1. Mg$_{4}$IrCu$_{2}$, (0001)-oriented slab, ≈14-Å-thick layer with the outermost Mg substituted by Cd, indices in the ordered crystal's lattice basis: WC average DOS within approximately ±0.2 eV of the Fermi level 0.543 states/eV per atom
2. SrPd$_{2}$Si$_{2}$, (100)-oriented slab, t ≈ 8 Å, outermost Pd atoms replaced with Zn: TM average DOS within approximately ±0.2 eV of the Fermi level 0.389 states/eV per atom
3. Ti$_{4}$NbGa$_{3}$ (I4/mcm), (101) surface plane, d$_{slab}$ = 6.7 Å: PBEsol average DOS within approximately ±0.2 eV of the Fermi level 1.185 states/eV per atom, spin polarisation of the electronic states near the Fermi level -11.27 %, largest on-site spin moment 0.678 Bohr magnetons
4. TaNb$_{8}$ (I4/mmm): r2SCAN+SOC average DOS within approximately ±0.2 eV of the Fermi level 1.418 states/eV per atom
5. CaLaZn (I4mm): r2SCAN+SOC average DOS within approximately ±0.2 eV of the Fermi level 0.851 states/eV per atom, Fermi-surface average of v$_{F}$ 2.862 10⁵ m/s
6. HfZr$_{2}$Cu (P4/mmm), (110) surface plane, d$_{slab}$ = 8.9 Å: r2SCAN average DOS within approximately ±0.2 eV of the Fermi level 1.191 states/eV per atom
7. Ta$_{5}$Mo$_{4}$Co, (110)-oriented slab, t ≈ 9 Å, outermost Co atoms replaced with Ru: HSE06 average DOS within approximately ±0.2 eV of the Fermi level 0.507 states/eV per atom, spin polarisation of the electronic states near the Fermi level -0.47 %, largest on-site spin moment 1.840 Bohr magnetons
8. Hf$_{4}$NbC$_{2}$N$_{3}$ (I4mm), (110) surface plane, d$_{slab}$ = 9.0 Å: r2SCAN+SOC average DOS within approximately ±0.2 eV of the Fermi level 0.262 states/eV per atom
9. Y$_{6}$C$_{2}$PS$_{3}$ (C2/m), (010) surface plane, d$_{slab}$ = 5.6 Å: vdW-DF2 average DOS within approximately ±0.2 eV of the Fermi level 0.426 states/eV per atom
10. AuAg$_{5}$ (P$\bar{6}$2m), (10$\bar{1}$0) surface plane, d$_{slab}$ = 4.3 Å: HSE06 (remark: doubtful) average DOS within approximately ±0.2 eV of the Fermi level 0.296 states/eV per atom
11. Zr2NiAsP (P63/mmc): r2SCAN average DOS within approximately ±0.2 eV of the Fermi level 0.190 states/eV per atom
12. Ta$_{2}$Al, (101)-oriented slab, t ≈ 10 Å, outermost Al atoms replaced with Co: PBEsol average DOS within approximately ±0.2 eV of the Fermi level 0.993 states/eV per atom
13. Ti$_{3}$Fe$_{2}$Pd, (110)-oriented slab, ≈8-Å-thick layer with the outermost Fe substituted by Co, indices in the ordered crystal's lattice basis: HSE06 average DOS within approximately ±0.2 eV of the Fermi level 0.396 states/eV per atom
14. Ni4Zn (I4/m), (110) surface, 3.9 Å film: PBEsol average DOS within approximately ±0.2 eV of the Fermi level 1.613 states/eV per atom, spin polarisation of the electronic states near the Fermi level -68.79 %, largest on-site spin moment 0.591 Bohr magnetons
15. MoIr$_{8}$ (I4/mmm): PBEsol average DOS within approximately ±0.2 eV of the Fermi level 0.781 states/eV per atom, G$_{Hill}$ 237.4 GPa, isotropic Young's modulus in the Voigt–Reuss–Hill (VRH) scheme 588.5 GPa, C$_{11}$ 716.2 GPa, C$_{12}$ 152.4 GPa, C$_{13}$ 257.5 GPa
16. AuAg (P$\bar{3}$m1), (0001) surface plane, d$_{slab}$ = 9.5 Å: HSE06 average DOS within approximately ±0.2 eV of the Fermi level 0.242 states/eV per atom